pyrite-type GeN2 (Pa-3), at 5 GPa by DFT-r2SCAN => calculated smallest direct gap 3.653 eV
In2SeS (P2/m) by B3PW91 => calculated smallest direct gap 2.619 eV
chalcopyrite CdSiSb2 by DFT-r2SCAN => calculated smallest direct gap 0.537 eV
trigonal ordered Cd0.375Zn0.625S0.625Se0.375 (P3m1) by GAM => calculated smallest direct gap 1.409 eV